Computed values

vacuum-separated ZrO₂ (110) slab containing 8 cation layers and constructed from the monoclinic structure (space group P21/c), 5 H₂O adsorbed on each surface per 39 Å² cell; PBEsol on r2SCAN+rVV10 geometries (remark: not checked against measurements); energy relative to the bulk monoclinic (P21/c) phase and free H2O at 0 K -283.1 meV per cation
a free-standing (-111) film of 5 cation layers cut from monoclinic (P21/c) HfO2, with 3 H2O taken up on each face per 44 Å² cell; r2SCAN on r2SCAN+rVV10 geometries (remark: not checked against measurements); energy relative to the bulk monoclinic (P21/c) phase and free H2O at 0 K -38.6 meV per cation
freestanding Hf₀.₅Zr₀.₅O₂ membrane with (110) faces and 8 cation layers, derived from the polar oIII polymorph (Pca2_1), polarization along the c axis, alternating Hf/Zr layers, coverage of 2 H₂O per 37 Å² on each surface; r2SCAN+rVV10 (remark: not checked against measurements); energy relative to the bulk monoclinic (P21/c) phase and free H2O at 0 K 99.9 meV per cation; energy of the crystal that it was cut from relative to the bulk monoclinic (P21/c) phase 39.3 meV per cation